{"compound": "B3As2Sb", "space_group": "I-4m2", "system": "-1% biaxial strain in the (001) plane", "method": "GW (G0W0@PBEsol)", "calculated VBM–CBM gap [eV]": 1.2}
{"compound": "LaAgZnAl2 intermetallic", "space_group": "I-4m2", "method": "PET-MAD-S 1.6 (machine-learned potential)", "bulk modulus [GPa]": 76}